Simulation summary

At the r2SCAN+rVV10 level, SrO (001) (rock salt type) with a RuAl (110) overlayer shows an equilibrium interface separation deq of 2.39 Å.
At the r2SCAN+rVV10 level, Be(0001) on YF3(111) (β-YF3 structure) shows an equilibrium interface separation deq of 1.97 Å.
At the r2SCAN+rVV10 level, Ni(001) on TiO2(101) (rutile structure) shows an equilibrium interface separation deq of 1.55 Å.
At the r2SCAN+rVV10 level, Li-ended LiAlO₂ (101) (γ-LiAlO2 type) with a Ru (0001) overlayer shows an equilibrium interface separation deq of 2.05 Å.
At the r2SCAN+rVV10 level, Nb₂O₅ (110) (B-type pentoxide type) with a Pd (111) overlayer shows an equilibrium interface separation deq of 2.00 Å.
According to r2SCAN+rVV10, Al₂SiO₅ (101) (andalusite type) with a Cr (110) overlayer has an equilibrium interface separation deq of 1.52 Å.
At the r2SCAN+rVV10 level, TiO₂ (001) (anatase structure) with a Ru (0001) overlayer shows an equilibrium interface separation deq of 1.64 Å.
According to r2SCAN+rVV10, Fe(110) on AlF3(10−10) (rhombohedral trifluoride structure) has an equilibrium interface separation deq of 2.01 Å.
At the r2SCAN+rVV10 level, Na(110) on BeAl2O4(100) (olivine structure) shows an equilibrium interface separation deq of 1.43 Å.
At the r2SCAN+rVV10 level, In₂O₃ (110) (bixbyite structure) with a RuAl (110) overlayer (remark: the interface didn't stay intact) shows an equilibrium interface separation deq of 0.97 Å.
At the r2SCAN+rVV10 level, Al-ended Ti₂AlC (0001) (211 MAX type) with a Ru (0001) overlayer shows an equilibrium interface separation deq of 2.02 Å.
According to r2SCAN+rVV10, La(111) on Ga2O3(100) (β-gallia structure) has an equilibrium interface separation deq of 2.27 Å.
At the r2SCAN+rVV10 level, MoB₂ (10−14) (rhombohedral MoB₂ type) with a Pd (111) overlayer shows an equilibrium interface separation deq of 1.91 Å.
According to r2SCAN+rVV10, Y₂SiO₅ (−111) (X2 oxyorthosilicate type) with a Zn (0001) overlayer has an equilibrium interface separation deq of 2.23 Å.
According to r2SCAN+rVV10, YAlO₃ (100) (orthorhombic perovskite type) with a Cd (0001) overlayer has an equilibrium interface separation deq of 2.57 Å.
According to r2SCAN+rVV10, Sc₂O₃ (110) (bixbyite type) with a Nb (110) overlayer has an equilibrium interface separation deq of 1.94 Å.
According to r2SCAN+rVV10, AlF₃ (11−20) (rhombohedral trifluoride type) with a TiN (001) overlayer has an equilibrium interface separation deq of 2.07 Å.
At the r2SCAN+rVV10 level, Pt(001) on La2SiO5(−101) (X1 oxyorthosilicate structure) shows an equilibrium interface separation deq of 1.88 Å.
At the r2SCAN+rVV10 level, Nb(110) on Pt2Si(101) (ThH2 structure) shows an equilibrium interface separation deq of 2.16 Å.
According to r2SCAN+rVV10, Y₂SiO₅ (−111) (X2 oxyorthosilicate type) with an Ag (111) overlayer has an equilibrium interface separation deq of 2.18 Å.
At the r2SCAN+rVV10 level, HfO₂ (100) (polar orthorhombic hafnia structure) with a Tl (0001) overlayer shows an equilibrium interface separation deq of 2.45 Å.
At the r2SCAN+rVV10 level, Au(111) on LaPO4(001) (monazite structure) shows an equilibrium interface separation deq of 2.20 Å.
According to r2SCAN+rVV10, Ni(111) on Mg2SiO4(100) (olivine structure) has an equilibrium interface separation deq of 2.19 Å.
According to r2SCAN+rVV10, Y₂SiO₅ (001) (X2 oxyorthosilicate type) with a Bi (0001) overlayer has an equilibrium interface separation deq of 2.42 Å.
According to r2SCAN+rVV10, WO₃ (001) (monoclinic tungsten trioxide type) with a Re (0001) overlayer (remark: the interface didn't stay intact) has an equilibrium interface separation deq of 1.03 Å.
According to r2SCAN+rVV10, Sc₂Si₂O₇ (111) (thortveitite type) with a Cd (0001) overlayer has an equilibrium interface separation deq of 2.58 Å.
At the r2SCAN+rVV10 level, WSi₂ (110) (molybdenum disilicide type) with a Ru (0001) overlayer shows an equilibrium interface separation deq of 2.02 Å.
At the r2SCAN+rVV10 level, SrO (110) (rock salt type) with an Os (0001) overlayer shows an equilibrium interface separation deq of 2.27 Å.
At the r2SCAN+rVV10 level, SiO₂ (110) (rutile structure) with a Re (0001) overlayer shows an equilibrium interface separation deq of 2.02 Å.
According to r2SCAN+rVV10, Al₂O₃ (0001) (corundum structure) with a TiAl (101) overlayer has an equilibrium interface separation deq of 2.12 Å.
At the r2SCAN+rVV10 level, C (111) (diamond structure) with a Sr (001) overlayer shows an equilibrium interface separation deq of 2.33 Å.
According to r2SCAN+rVV10, LaAlO₃ (10−10) (rhombohedral perovskite type) with a Pd (001) overlayer has an equilibrium interface separation deq of 1.63 Å.